r²SCAN+D3(BJ)-ATM predicts that a neutral Va_Y center in YZnRhGe2 in I-4m2, tetragonal (25-site supercell, all Δμ = 0 relative to the elemental phases) has a formation energy of 4.40 eV.

DFT-PBEsol gives a neutral Mg_Ni center in Mg4NiCu2 in R-3m, rhombohedral (28-site supercell, all Δμ = 0 relative to the elemental phases) a formation energy of 0.59 eV.

rMS-RPBEl gives a neutral Ni_Se center (site 3 of 3) in a sheet of Ni2Se3S (36-site supercell, all Δμ = 0 relative to the elemental phases) (remark: doubtful: it includes the strain energy of another functional's geometry) a formation energy of 1.62 eV.

DFT-HSE06 gives a neutral Gd_i center in CsGdTe4 in P4/nbm, tetragonal (24-site supercell, all Δμ = 0 relative to the elemental phases) (remark: doubtful: it includes the strain energy of another functional's geometry) a formation energy of 1.55 eV.

DFT-PBEsol predicts that a neutral Va_N center (site 1 of 6) in ScAl2N3 in Cm, monoclinic (36-site supercell, all Δμ = 0 relative to the elemental phases) has a formation energy of 4.34 eV.

DFT-r2SCAN gives a neutral Va_Ni center in LaPdNiSb2 in P4/nmm, tetragonal (30-site supercell, all Δμ = 0 relative to the elemental phases) a formation energy of 0.64 eV.

WC gives a neutral O_i center in ScAl3N4 in Amm2, orthorhombic (64-site supercell, all Δμ = 0 relative to the elemental phases) (remark: doubtful: it includes the strain energy of another functional's geometry) a formation energy of 0.02 eV.

PET-OMAD-S (machine-learned potential) gives a neutral Va_Sn center (site 5 of 5) in Sn5Ge4Si in Cm, monoclinic (30-site supercell, all Δμ = 0 relative to the elemental phases) a formation energy of 1.99 eV.

DFT-PBEsol gives a neutral Va_La center (site 2 of 2) in La3TiPd12 in P4/mmm, tetragonal (32-site supercell, all Δμ = 0 relative to the elemental phases) a formation energy of 5.13 eV.

DFT-r2SCAN predicts that a neutral Va_Au center (next to 4 Ag and 8 Au) in Au3Ag2 in I4/mmm, tetragonal (in the silver-rich limit, using a cell of 25 atoms) has a formation energy of 0.58 eV.

PET-OMat-S (machine-learned potential) gives a neutral Cr-on-Co antisite in MgCoCrS4 in Imma (28-atom cell, from the pure elements) a formation energy of -1.07 eV.

SOGGA11 predicts that a neutral Co-on-Fe antisite (site 4 of 5) in Fe5Co3Pt8 in Pm (32-atom cell, from the pure elements) (remark: doubtful: it includes the strain energy of another functional's geometry) has a formation energy of 0.27 eV.